Computed values

Q: What does PBEsol ΔSCF on r²SCAN+rVV10 geometries give for a surface Ti atom (bonded to 5 N, and to O of the adsorbate; 0.1 Å above the adsorbate-free surface's top heavy atom) beside intact adsorbed benzaldehyde on clean TiN(100) slab (coverage 0.86 per nm²) (remark: its lab check passed, but had no case like this)?
A: The core-level Ti 2p3/2 binding-energy shift (relative to the substrate's own line) is 0.60 eV.